At the r²SCAN level, gamma-Li3VO4 (absolute temperature 300 K) shows an upper cut-off frequency enclosing 50% of the integrated spectral thermal conductivity κ(ω) for 100 nm grains of 93 cm⁻¹ and an upper cut-off frequency enclosing 90% of the integrated spectral thermal conductivity κ(ω) for 100 nm grains of 231 cm⁻¹. At the r²SCAN level, Cu3Sn intermetallic [Cmcm, #63] (absolute temperature 300 K) shows an upper cut-off frequency enclosing 50% of the integrated spectral thermal conductivity κ(ω) for 100 nm grains of 54 cm⁻¹ and an upper cut-off frequency enclosing 90% of the integrated spectral thermal conductivity κ(ω) for 100 nm grains of 152 cm⁻¹.